[scalar-relativistic r2SCAN] isolated Tc⁰–Ir⁰ atom pair, lowest electronic state found, positive if the Ir end is positive: dipole moment (0.35 Å apart) = 0.53 D, dipole moment (0.4 Å apart) = -2.58 D, dipole moment (0.45 Å apart) = -2.11 D, dipole moment (0.5 Å apart) = -1.68 D, dipole moment (0.6 Å apart) = 1.47 D, dipole moment (0.7 Å apart) = 0.88 D